Simulation summary

* gas-phase reaction [Ag(NEt2)]2 → 2 Ag(NEt2): a collision-limit estimate on ωB97M(2)//PBE0-D3(BJ) (remark: not checked against measurements) log10 of an upper bound on the high-pressure rate constant in s⁻¹ (200 °C) -3.5, log10 of an upper bound on the high-pressure rate constant in s⁻¹ (300 °C) 0.6, log10 of an upper bound on the high-pressure rate constant in s⁻¹ (400 °C) 3.6